Computed values

According to r²SCAN, CrGa12 (#204) (remark: doubtful) has a density of states within about 0.4 eV of the Fermi level of 0.257 states/eV per atom.

According to optB86b-vdW, LiLuPtGe (F-43m) has a bulk modulus of 106 GPa.

According to PBEsol, MgFePd6 (#123) (biaxially strained by +2% in the (001) plane, cell otherwise fixed) has a mean distance to the nearest neighbour of 2.725 Å, a shortest distance from Pd to its first shell of neighbours of 2.704 Å and a longest distance from Pd to its first shell of neighbours of 2.811 Å.

According to SCAN, HfSn2PtSe8 (#10) has a calculated band gap of 0.48 eV.

At the PET-OMAD-S+D3(BJ) (machine-learned potential) level, Mg2Cd2ZnS5 (P1) (P1 order with 50% unlike pairs) shows a volume of 22.0 Å³/atom.

According to r²SCAN, titanium monoselenide (#187) has a bulk modulus of 124 GPa.

According to PBEsol, LiNi2As2 (#139) has a volume of 15.0 Å³/atom.

According to SevenNet-0 (machine-learned potential), HfFe6Ir (#123) (remark: doubtful: it relaxed to a cell whose proportions differ from the given one's by over 8%) has a bulk modulus of 199 GPa.

According to rev-vdW-DF2, ZrNbSn2Te8 (#6) has an energy of formation of -0.35 eV/atom.

At the r²SCAN level, Pt5GeP (#123) (in the Pt5SnP lattice) shows a density of states within about 0.2 eV of the Fermi level of 0.435 states/eV per atom.

According to PBEsol, Pd9CoSn2 (P4/mmm) has a reflectance at 589 nm of 67.37 %, a refractive index at 589 nm of 2.588, an extinction coefficient at 589 nm of 4.342, a refractive index at 193 nm of 1.315 and an extinction coefficient at 193 nm of 1.668.

At the PBEsol+DMFT level, Co3Ir2Si5 (C2/m) (-1.6% uniaxial strain along [100]) shows a calculated band gap of 0.00 eV.

At the SevenNet-l3i5 (machine-learned potential) level, Pd7Al (#139) shows a shear modulus (Hill average) of 48.19 GPa, a Young's modulus (Hill average) of 132.6 GPa, an elastic constant C11 of 207.5 GPa, an elastic constant C12 of 163.9 GPa, an elastic constant C13 of 160.2 GPa and an elastic constant C33 of 222.1 GPa.

At the PET-OMAD-S (machine-learned potential) level, Cu2HgPbS3Se (P1) (P1 order with 50% unlike pairs) shows a bulk modulus of 61 GPa.

According to LDA, TaRh3 (#194) has a density of states within about 0.2 eV of the Fermi level of 0.663 states/eV per atom.

According to PET-OMat-S (machine-learned potential), NiIr3Ga4 (Im-3m) (remark: without LO-TO splitting) has a top optical phonon of 227 cm-1.

According to PBEsol, SrCrMoO6 (#8) has a density of 3.684 g/cm³, a mean distance to the nearest neighbour of 1.831 Å, a lattice constant a of 11.19 Å, a lattice constant b of 3.853 Å, a lattice constant c of 7.115 Å and a β of the conventional cell of 103.1 °.

According to PET-OMat-S (machine-learned potential), TaNb2C (Cmmm) has an energy of formation of -0.26 eV/atom.

According to MACE-MPA-0 (machine-learned potential), MoSn3S6Se2 (C2/m) (at 2 GPa) has a volume of 23.0 Å³/atom.

At the MACE-MPA-0 (machine-learned potential) level, NbFeNi (Pma2) shows a lowest optical phonon at the zone centre (negative if imaginary) of 63.74 cm⁻¹.

At the revTPSS level, γ-silicon nitride ((111)-plane biaxial strain: +3%) shows a median energy of the optical transitions of 9.573 eV, an energy relative to the unstrained cell of 35.54 meV/atom and a mean in-plane stress, positive in tension of 21.59 GPa.

According to BLYP, sodium bismuth sulfide (#166) (starting from the P-3m1 structure) (remark: doubtful: it includes the strain energy of another functional's geometry) has an energy relative to the R-3m structure of 0.18 meV/atom.

At the rVV10 level, C6H6N2O2 (Pna21) (at 4 GPa) shows a lowest optical phonon at the zone centre (negative if imaginary) of 30.19 cm⁻¹.

At the MACE-MPA-0 (machine-learned potential) level, Sc3CoIn2 (P4/mmm) shows a lowest optical phonon at the zone centre (negative if imaginary) of 64.91 cm⁻¹.